First-principles data

Task: estimate the LDA result for 4H-CSi ((0001) plane strained biaxially by +2.25%, remaining dimensions unchanged).
Answer: low-frequency dielectric constant 10.7
In experiments on unstrained CSi (4H, P63mc), the static permittivity is 9.7 (300 K).

Q: What does PBE give for TaNb2Bi3 in Cm?
A: The formation energy per atom is 0.39 eV per atom.

Task: estimate the LDA result for C2Ge2PbSi3 in P3m1 (P = 4 GPa) (remark: doubtful: the k-mesh, or the interpolation on it, may be too coarse).
Answer: average DOS within approximately ±0.2 eV of the Fermi level 0.174 states/eV per atom

Task: estimate the HSE06 result for SrCaTi2O6 in Fm-3m.
Answer: theoretical minimum direct band gap 3.372 eV